homogeneous gas-phase protolytic reaction between WO(OH)₂F₂ and H₂O producing WO(OH)₃F and HF
functional: r2SCAN-D4//ωB97X-D3(BJ)
remark: the same calculation in ωB97M-V missed its lab check on activation energies; the saddle lies below the separated products
enthalpic barrier at 298 K from infinitely separated reactants along the singlet reaction path: -10.3 kJ/mol

gas-phase Sb(N(CH₃)₂)3 + CH₃OH → Sb(N(CH₃)₂)2(CH₃O) + HN(CH₃)₂
functional: PBE0-D3(BJ)//ωB97X-D3(BJ)
remark: the same calculation in ωB97M-V missed its lab check on activation energies
enthalpic barrier at 298 K from infinitely separated reactants along the singlet reaction path: 4.2 kJ/mol

the gas-phase protolysis Zn(C2H5)2 + (CH3)3CNH2 → Zn((CH3)3CNH)(C2H5) + C2H6
functional: ωB97M-V//ωB97X-D3(BJ)
remark: this method missed its lab check on activation energies
enthalpic barrier at 298 K from infinitely separated reactants along the singlet reaction path: 91.0 kJ/mol

gas-phase protolysis Si(CH3)(N(CH3)2)(NH2)2 + NH3 → Si(N(CH3)2)(NH2)3 + CH4
functional: CCSD(T)//ωB97X-D3(BJ)
remark: the same calculation in ωB97M-V missed its lab check on activation energies
enthalpic barrier at 298 K from infinitely separated reactants along the singlet reaction path: 186.3 kJ/mol

gas-phase silylation Hf(N(CH3)2)3Cp + SiH4 → Hf(N(CH3)2)3(SiH3) + CpH
functional: PBE0-D3(BJ)//ωB97X-D3(BJ)
remark: not checked against measurements
enthalpic barrier at 298 K from infinitely separated reactants along the singlet reaction path: 217.2 kJ/mol

the gas-phase ligand exchange HfH3(CH3O) + SiH4 → HfH4 + SiH3OCH3
functional: r2SCAN-D4//ωB97X-D3(BJ)
remark: not checked against measurements; the saddle lies below the separated products
enthalpic barrier at 298 K from infinitely separated reactants along the singlet reaction path: 66.6 kJ/mol

gas-phase oxidative addition Rh(EtCp) + CH3CH2I → Rh(C2H5)(EtCp)I
functional: r2SCAN-D4//ωB97X-D3(BJ)
remark: the same calculation in ωB97M-V missed its lab check on activation energies; backside and radical paths weren't searched
ΔH‡ (298 K, triplet path, vs. separated reactants): -92.4 kJ/mol

gas-phase protolysis Ni(CH2CHCH2)Cp + CH3CH2OH → Ni(CH3CH2O)Cp + CH3CHCH2
functional: PBE0-D3(BJ)//ωB97X-D3(BJ)
remark: the same calculation in ωB97M-V missed its lab check on activation energies
ΔH‡ (298 K, triplet path, vs. separated reactants): 44.2 kJ/mol

vapor-phase ligand metathesis of GeH₂(CH₃)₂ with Al(CH₃)₃ giving GeH(CH₃)₃ and AlH(CH₃)₂
functional: ωB97M-V//ωB97X-D3(BJ)
remark: not checked against measurements
enthalpic barrier at 298 K from infinitely separated reactants along the singlet reaction path: 94.1 kJ/mol

gas-phase reaction Ru(cymene) + C6H5OH → RuH(OC6H5)(cymene), second reactant: a molecular model of a phenolic hydroxyl; surface modeled: an oxidised carbon mask, or a resist; cymene: p-cymene
functional: PBE0-D3(BJ)//ωB97X-D3(BJ) (ωB97X-V for some structures)
remark: not checked against measurements; another of the model's groups binds in the highest saddle, which may lie too low
enthalpic barrier at 298 K from infinitely separated reactants along the singlet reaction path: -68.7 kJ/mol

homogeneous gas-phase protolytic reaction between SnCl₄ and PH₃ producing Sn(PH₂)Cl₃ and HCl
functional: PW6B95-D3(BJ)//ωB97X-D3(BJ)
remark: the same calculation in ωB97M-V missed its lab check on activation energies
enthalpic barrier at 298 K from infinitely separated reactants along the singlet reaction path: 109.8 kJ/mol

homogeneous gas-phase protolytic reaction between Pt(CH₃)₂(CO)₂ and HCOOH producing Pt(HCOO)(CH₃)(CO)₂ and CH₄
functional: r2SCAN-D4//ωB97X-D3(BJ)
remark: the same calculation in ωB97M-V missed its lab check on activation energies
enthalpic barrier at 298 K from infinitely separated reactants along the singlet reaction path: 90.6 kJ/mol

gas-phase abstraction Hf(N(CH3)2)3Cp + CH3 → Hf(CH3NCH2)(N(CH3)2)2Cp + CH4
functional: r2SCAN-D4//ωB97X-D3(BJ)
remark: the same calculation in ωB97M-V missed its lab check on activation energies
ΔH‡ (298 K, doublet path, vs. separated reactants): 12.2 kJ/mol

homogeneous gas-phase protolytic reaction between BBr₃ and (CH₃)₃CNH₂ producing BBr₂NHC(CH₃)₃ and HBr
functional: PBE0-D3(BJ)//ωB97X-D3(BJ)
remark: the same calculation in ωB97M-V missed its lab check on activation energies
enthalpic barrier at 298 K from infinitely separated reactants along the singlet reaction path: -27.0 kJ/mol

gas-phase addition of HBr to RuOF₄ to form Ru(OH)BrF₄
functional: PBE0-D3(BJ)//ωB97X-D3(BJ)
remark: not checked against measurements; spin-contaminated; a far lower saddle may exist
enthalpic barrier at 298 K from infinitely separated reactants along the singlet reaction path: 112.5 kJ/mol

the gas-phase protolysis IrF6 + CH3CH2OH → Ir(CH3CH2O)F5 + HF
functional: PW6B95-D3(BJ)//ωB97X-D3(BJ)
remark: the same calculation in ωB97M-V missed its lab check on activation energies; strong spin-orbit coupling is left out
298 K activation enthalpy along the spin-quartet route from the free reactants: 78.7 kJ/mol

the gas-phase ligand exchange BHBr2 + SiH4 → BH2Br + SiH3Br
functional: r2SCAN-D4//ωB97X-D3(BJ)
remark: not checked against measurements
enthalpic barrier at 298 K from infinitely separated reactants along the singlet reaction path: 63.0 kJ/mol

the gas-phase protolysis Ni(CH2CHCH2)Cp + CH3CH(CH3)OH → Ni(CH3CH(CH3)O)Cp + CH3CHCH2
functional: PW6B95-D3(BJ)//ωB97X-D3(BJ)
remark: the same calculation in ωB97M-V missed its lab check on activation energies; spin-contaminated
enthalpic barrier at 298 K from infinitely separated reactants along the singlet reaction path: 69.7 kJ/mol

gas-phase addition Mo((CH3)3CN)2(N(CH3)2)2 + SiH4 → MoH(SiH3NC(CH3)3)((CH3)3CN)(N(CH3)2)2
functional: ωB97M-V//ωB97X-D3(BJ)
remark: not checked against measurements; part of the path wasn't followed, so the barrier may be higher
enthalpic barrier at 298 K from infinitely separated reactants along the singlet reaction path: 71.6 kJ/mol

silyl-transfer reaction SiBr₄ + Si₂Cl₆ → SiBr₃SiCl₃ + SiBrCl₃ in the gas phase
functional: r2SCAN-D4//ωB97X-D3(BJ)
remark: not checked against measurements
enthalpic barrier at 298 K from infinitely separated reactants along the singlet reaction path: 318.7 kJ/mol

homogeneous gas-phase protolytic reaction between SiH₂ClF and HF producing SiH₂F₂ and HCl
functional: r2SCAN-D4//ωB97X-D3(BJ)
remark: the same calculation in ωB97M-V missed its lab check on activation energies
enthalpic barrier at 298 K from infinitely separated reactants along the singlet reaction path: 78.8 kJ/mol

gas-phase abstraction Cu(Me-amd) + NH₂ → Cu(CH₃NC(CH₂)NCH₃) + NH₃, Me-amd: N,N'-dimethylacetamidinate
functional: r2SCAN-D4//ωB97X-D3(BJ)
remark: the same calculation in ωB97M-V missed its lab check on activation energies; the saddle lies below the separated products
ΔH‡ (298 K, doublet path, vs. separated reactants): -62.6 kJ/mol

gas-phase reaction Ru(dmpd)2 + SiH(NH2)3 → RuH(dmpd) + Si(NH2)3(CH(C(CH2)(CH3))2), second reactant: a molecular model of a hydride on nitride; surface modeled: silicon nitride; dmpd: 2,4-dimethylpentadienyl
functional: PBE0-D3(BJ)//ωB97X-D3(BJ)
remark: not checked against measurements; the saddle lies below the separated products; another of the model's groups binds in the highest saddle, which may lie too low
enthalpic barrier at 298 K from infinitely separated reactants along the singlet reaction path: 155.1 kJ/mol

gas-phase abstraction by CH₃ from Rh(EtCp)(CO)2 giving Rh(cyclo[C(CHCH₃)CHCHCHCH])(CO)₂ and CH₄
functional: PBE0-D3(BJ)//ωB97X-D3(BJ)
remark: the same calculation in ωB97M-V missed its lab check on activation energies
ΔH‡ (298 K, doublet path, vs. separated reactants): 20.3 kJ/mol